Computed values

## clean beta-phase Mo₂N(001) substrate after HfI₄ adsorption, coverage 0.69 × 10¹⁴ cm⁻², molecular state
vdW-DF2 results
remark: the surface is metastable, as it has a lower form
minimum Hf-Mo distance between adsorbate Hf and surface Mo: 2.98 Å